DFT results

When chromium on the silicon site (Cr_Si) in Si₂CN₄ (silicon carbodiimide nitride) (space group Aea2) is calculated with HSE06 (remark: less sure for a partly filled d or f shell; the carriers may be the host's own; a charge may not be stable; the host's gap may be too narrow; this method missed its lab check), the transition level above valence band (-1/-2) is 4.25 eV and the transition level below conduction band (-1/-2) is 1.53 eV.
We ran PBEsol on r2SCAN geometries on a-SiOₓ with x = 1.75 and one extra Ni atom (mean over cells' lowest sites) (remark: not checked against measurements; the glass is a bond-switching model; inside a band) and found that its transition level above valence band (+2/+1) is -0.42 eV.
We ran r2SCAN+rVV10 with HSE06 band edges on antimony on the cadmium site (Sb_Cd) in ordered Mg₀.₇₅Cd₀.₂₅Te (space group P4̄3m) (an ordered alloy) (remark: spin-orbit coupling matters here, and is left out; the host's gap may be too narrow) and found that its transition level above valence band (+1/0) is 1.69 eV, its transition level below conduction band (+1/0) is 1.07 eV, its transition level above valence band (0/-1) is 2.22 eV and its transition level below conduction band (0/-1) is 0.54 eV.
We ran r2SCAN on a boron–arsenic defect pair (B_Ga–As_Ga) in GaAs (gallium monoarsenide) (in its lowest form at each charge) and found that its transition level above valence band (+1/0) is 0.51 eV, its pressure coefficient of the transition level's height above the valence band (+1/0) is 9 meV/GPa and its pressure coefficient of the transition level's depth below the conduction band (+1/0) is 101 meV/GPa.
We ran r2SCAN+rVV10 on r2SCAN geometries on an extra Co atom in amorphous GeSe (mean over cells' lowest sites) (remark: not checked against measurements; a learned potential made the glass; charge or spin leaves the guest in some cells; an electronic state is unsure) and found that its transition level above valence band (0/-1) is 0.63 eV.
We ran HISS on nitrogen on the oxygen site (N_O) in hexagonal lanthanum sesquioxide (space group P3̄m1) (net spin 1 μB at charge 0 and 0 μB at charge -1) (remark: this method missed its lab check) and found that its transition level above valence band (0/-1) is 3.02 eV and its transition level below conduction band (0/-1) is 2.87 eV.
We ran r2SCAN with HSE06 band edges on cerium on the silicon site (Ce_Si) in zinc-blende Ge₀.₅Si₀.₅ (remark: not converged with the cell's size; less sure for a partly filled d or f shell; a charge may not be stable; not checked against measurements) and found that its transition level above valence band (+1/0) is 0.51 eV, its transition level below conduction band (+1/0) is 0.58 eV, its transition level above valence band (0/-1) is 0.57 eV and its transition level below conduction band (0/-1) is 0.53 eV.
We ran DD-r2SCAN on a hydrogen–silicon defect pair (Hᵢ–Si_N) in β-trisilicon tetranitride (space group P6₃/m) (on the N site with 3 Si neighbours at a mean 1.74 Å, net spin 1 μB at charge +1 and 0 μB at charge 0) (remark: one charge is never the lowest (negative U)) and found that its transition level above valence band (+1/0) is 1.88 eV and its transition level below conduction band (+1/0) is 5.07 eV.
We ran DD-RSH-CAM on vanadium on the aluminum site in ordered Ga₀.₇₅Al₀.₂₅P (space group P4̄3m) (an ordered alloy) (remark: less sure for a partly filled d or f shell; this method missed its lab check) and found that its transition level above valence band (0/-1) is 1.70 eV and its transition level below conduction band (0/-1) is 0.68 eV.
We ran HSE06 on Zr on Al's site next to interstitial H in α-Al2O3 (space group R-3c) (in its lowest form at each charge) (remark: not checked against measurements) and found that its transition level above valence band (0/-1) is 6.99 eV, its pressure coefficient of the transition level's height above the valence band (0/-1) is 16 meV/GPa and its pressure coefficient of the transition level's depth below the conduction band (0/-1) is 35 meV/GPa.
When a nitrogen–aluminum defect pair (N_O–Al_Y) in cubic yttrium sesquioxide (in its lowest form at each charge) is calculated with HSE06 (remark: not checked against measurements), the transition level above valence band (0/-1) is 2.79 eV, the pressure coefficient of the transition level's height above the valence band (0/-1) is 2 meV/GPa and the pressure coefficient of the transition level's depth below the conduction band (0/-1) is 27 meV/GPa.
We ran r2SCAN with HSE06 band edges on interstitial N in HfSiO4 (space group I41/amd) (remark: a lower state may be missing; a charge may not be stable; an unsure finite-size correction; the carriers may be the host's own; the host's gap may be too narrow) and found that its transition level above valence band (+5/+4) is 0.04 eV and its transition level below conduction band (+5/+4) is 7.21 eV.
We ran HSE06 on bromine on the oxygen site (Br_O) in YAG (yttrium aluminium garnet) (remark: a lower state may be missing; a charge may not be stable; the host's gap may be too narrow; this method missed its lab check) and found that its transition level above valence band (+1/0) is 5.92 eV and its transition level below conduction band (+1/0) is 0.37 eV.
We ran DD-r2SCAN on a defect pair of vanadium on the silicon site and a carbon-on-silicon antisite defect in 4H-carborundum (in its lowest form at each charge) (remark: its two charges lie on unlike sites or axes; not checked against measurements) and found that its transition level above valence band (+1/0) is 1.05 eV, its pressure coefficient of the transition level's height above the valence band (+1/0) is 10 meV/GPa and its pressure coefficient of the transition level's depth below the conduction band (+1/0) is -7 meV/GPa.
When Sb on Ga's site in luzonite Ga3AlAs4 (space group P-43m) (an ordered alloy) is calculated with DD-RSH-CAM (remark: a charge may not be stable), the transition level above valence band (0/-1) is 1.81 eV and the transition level below conduction band (0/-1) is 0.09 eV.
We ran HSE06 on free-standing 2H-MoTe₂ ML with Cr at one Mo site and an H atom adsorbed beside it (remark: the defect holds the carrier little better than the perfect sheet does; the same atoms are lower as another defect; a charge is only barely stable; such values missed their lab check) and found that its transition level above valence band (-1/-2) is 1.54 eV, its transition level below conduction band (-1/-2) is 0.03 eV and its transition level relative to the vacuum level (-1/-2) is -3.67 eV.
We ran r2SCAN+rVV10 + spin-orbit coupling on As on Ga's site in free-standing monolayer GaSe (remark: such values missed their lab check) and found that its transition level above valence band (+2/+1) is -0.21 eV, its transition level below conduction band (+2/+1) is 2.78 eV, its transition level relative to the vacuum level (+2/+1) is -6.27 eV, its transition level above valence band (+1/0) is 0.44 eV, its transition level below conduction band (+1/0) is 2.12 eV and its transition level relative to the vacuum level (+1/0) is -5.61 eV.
When iodine on the antimony site (I_Sb) in InSb (indium monoantimonide) is calculated with HSE06 + a hydrogenic model with r2SCAN's band mass (remark: an unsure finite-size correction; spin-orbit coupling matters here, and is left out; this method missed its lab check), the transition level above valence band (+2/+1) is 0.36 eV, the transition level below conduction band (+2/+1) is 0.00 eV, the transition level above valence band (+1/0) is 0.36 eV and the transition level below conduction band (+1/0) is 0.00 eV.
When a tungsten interstitial defect (Wᵢ) in Bi₃SbTe₆ (space group R3̄m) (an ordered alloy) is calculated with DD-RSH-CAM (remark: a lower state may be missing; spin-orbit coupling matters here, and is left out; less sure for a partly filled d or f shell; a charge may not be stable; this method missed its lab check), the transition level above valence band (+3/+2) is 0.35 eV, the transition level below conduction band (+3/+2) is 0.22 eV, the transition level above valence band (+2/+1) is 0.49 eV, the transition level below conduction band (+2/+1) is 0.07 eV, the transition level above valence band (+1/0) is 0.55 eV and the transition level below conduction band (+1/0) is 0.01 eV.
When Ir on In's site in bixbyite In2O3 (space group Ia-3) (on the In site with 6 O neighbours at a mean 2.18 Å, net spin 3 μB at charge +3 and 2 μB at charge +2) is calculated with HSE06 (remark: the host itself traps this carrier about as well), the transition level above valence band (+3/+2) is 0.32 eV and the transition level below conduction band (+3/+2) is 2.28 eV.
When osmium on the gallium site (Os_Ga) in GaP (gallium monophosphide) (net spin 2 μB at charge -1 and 3 μB at charge -2) is calculated with DD-r2SCAN (remark: the spin is unsure), the transition level above valence band (-1/-2) is 1.98 eV and the transition level below conduction band (-1/-2) is 0.38 eV.
We ran HSE06 on a vacancy–scandium defect pair (V_O–Sc_Hf) in polar orthorhombic hafnium(IV) oxide (space group Pca2₁) (in its lowest form at each charge) (remark: not checked against measurements) and found that its transition level above valence band (+1/0) is 4.09 eV, its pressure coefficient of the transition level's height above the valence band (+1/0) is -7 meV/GPa and its pressure coefficient of the transition level's depth below the conduction band (+1/0) is 15 meV/GPa.
We ran DD-RSH-CAM on platinum on the aluminum site (Pt_Al) in Al₇BN₈ (space group Cm) (an ordered alloy, on the 4b site with 4 N neighbours at a mean 1.90 Å) (remark: spin-orbit coupling matters here, and is left out; less sure for a partly filled d or f shell; a charge may not be stable) and found that its transition level above valence band (+3/+2) is 1.30 eV, its transition level below conduction band (+3/+2) is 4.59 eV, its transition level above valence band (+2/+1) is 1.34 eV and its transition level below conduction band (+2/+1) is 4.56 eV.
When Sb on P's site in InAl3P4 (space group P-43m) (an ordered alloy) is calculated with HSE06 (remark: a charge may not be stable; the host's gap may be too narrow), the transition level above valence band (+1/0) is 0.06 eV and the transition level below conduction band (+1/0) is 2.34 eV.